formula & space group & case & method & remark & result \\
\hline
ruthenium monoaluminide & Pm-3m & [211] tensile deformation with full transverse and shear relaxation & r2SCAN meta-GGA & run without spin, though a magnetic state lies lower at the highest stress; past the first instability in r2SCAN & strain energy (at 15% tensile strain) 190.6 meV/atom; strain energy (at 17.5% tensile strain) 241.4 meV/atom; strain energy (at 20% tensile strain) 293.2 meV/atom; strain energy (at 22.5% tensile strain) 344.6 meV/atom; strain energy (at 25% tensile strain) 394.8 meV/atom; strain energy (at 27.5% tensile strain) 443.3 meV/atom \\
indium-doped wurtzite GaN (41.7% of cation sites) & - & zero external stress, random alloy modelled by one Ga28In20N48 SQS, no domain walls & r2SCAN+rVV10 & not checked against measurements & elastic constant C11 290 GPa; elastic constant C12 125 GPa; elastic constant C13 100 GPa; elastic constant C33 314 GPa; elastic constant C44 72 GPa \\
amorphous HfO2 film with TiN(001) top and bottom electrodes & - & Hf atom (bonded to 5 O at 2.05 to 2.48 Å and 1 N at 2.33 Å; 1.8 Å from the defect's centre; 2.4 Å into the amorphous HfO2 from the electrode's outer plane) at an O vacancy (2.0 Å into the amorphous HfO2 from the electrode's outer plane) in a stack & PBEsol ΔSCF on r2SCAN geometries & atoms' shifts narrowly missed their lab check; one small model of the interface; the stack has a lower, rebuilt form; a final state screened by an electron from the metal, up to 1 eV under the poorly screened one; the frozen core made Hf's shifts 21% too large in test molecules & core-level Hf 4f binding-energy shift (relative to the same atom without the defect) -0.69 eV; initial-state part of the Hf 4f shift (relative to the same atom without the defect) -0.05 eV; final-state (screening) part of the Hf 4f shift (relative to the same atom without the defect) -0.64 eV \\
the gas-phase reaction Zr(NEt2)4 → ZrH(NEt2)3 + EtN=CHMe & - & - & transition-state theory on ωB97M-V//PBE0-D3(BJ) & not checked against measurements; the saddle lies below the separated products & log10 of the high-pressure rate constant in s⁻¹ (200 °C) -5.1; log10 of the high-pressure rate constant in s⁻¹ (300 °C) -1.9; log10 of the high-pressure rate constant in s⁻¹ (400 °C) 0.3 \\
amorphous Si3N4 with 4.3×10¹⁴ cm⁻² NH2 and 4.3×10¹⁴ cm⁻² NH & - & reaction C5H9O2* + H2O → tBuCOOH + OH* at a full inhibitor layer of pivalic acid (bound by tBuCOOH + NH2* → C5H9O2* + NH3; 3.4 per nm²), 1.16 nm² periodic slab, gas held at 10 Pa & transition-state theory on r2SCAN+rVV10 & this method missed its lab check on layers' densities and losses; a higher saddle may lie on the way; its edge-sharing tetrahedra may be unusually reactive; one patch of a glass that a learned potential made; the loss may only thin the layer; the slab has a lower form & log10 of the net rate per site in s⁻¹, ignoring competing reactions (150 °C) -6.9; log10 of the net rate per site in s⁻¹, ignoring competing reactions (250 °C) -5.7; log10 of the net rate per site in s⁻¹, ignoring competing reactions (350 °C) -4.8; log10 of the net rate per site in s⁻¹, ignoring competing reactions (450 °C) -4.2 \\
rhombohedral yttrium oxide fluoride & R-3m & substitutional nitrogen impurity at the fluorine site & DD-RSH-CAM & a further charge may be stable; the carriers may be the host's own; a charge may not be stable & highest stable charge 4 e \\
pair of neutral Sn and W atoms in vacuum & - & energies in the center-of-mass system, collision at zero impact parameter, lowest state found & scalar-relativistic LDA & not checked against measurements & distance of closest approach (at 300 eV) 0.983 Å; distance of closest approach (at 1000 eV) 0.739 Å; distance of closest approach (at 3000 eV) 0.545 Å \\
interstitial H near the interface of SiO2 on Si(110) & - & 0.2 Å into the Si from interface 1, bonded to 1 Si at charge +1, bonded to 1 Si at charge -1, Fermi level at the VBM of Si, against H2 molecules & r2SCAN meta-GGA & one site in one model; its depth differs with its charge; not checked against measurements & formation energy (charge -1) 1.91 eV \\
elemental silicon-I & - & platinum substitutional adjacent to an interstitial hydrogen atom, charge 0, spin 1/2, about Cs symmetry, nucleus: H with 1 Pt at 1.62 Å, part of the defect, 1.62 Å from the atom with the most spin & PBEsol on HSE06 geometries & - & isotropic ¹H hyperfine coupling a -5.77 MHz; axial ¹H hyperfine coupling b (A∥ = a + 2b) -1.59 MHz; net spin on the atom (in its Voronoi cell) 0.013 electrons \\
low-density amorphous InGaZnO4 (5.24 g/cm³) & - & O atom (bonded to 1 In and 2 Ga; 3.54 Å from the defect) at an O vacancy (charge +2; the missing O was bonded to 2 Ga and 1 Zn; nearest metals Ga at 1.8 Å, Ga at 2.0 Å, Zn at 2.3 Å, Zn at 3.0 Å and Zn at 3.7 Å) & r2SCAN meta-GGA & such values missed their lab check; a learned potential made the glass; includes a lasting rearrangement of the glass & quadrupole coupling C_Q of ¹⁷O 5.44 MHz; field-gradient asymmetry η 0.30 \\
O2 on the (10-15) surface of ruthenium & - & - & optB88-vdW//rev-vdW-DF2 & the same calculation in rev-vdW-DF2 missed its lab check on binding energies; some starts fell apart, so it may be short-lived & harmonic free energy of adsorption at 10 Pa (200 °C) -1.68 eV; harmonic free energy of adsorption at 10 Pa (300 °C) -1.44 eV; harmonic free energy of adsorption at 10 Pa (400 °C) -1.20 eV \\
Ni2NbSn & Fm-3m & r2SCAN-optimized geometry & PBEsol + Boltzmann transport with a constant mean free path & the same calculation in r2SCAN missed its lab check; the lattice has imaginary phonons at 295 K in one or more functionals & apparent carrier density from the size of the mean Hall coefficient at 295 K 1.86 ×10²² cm⁻³; Hall mobility at 295 K per nm of mean free path 3.03 cm²/(V s) \\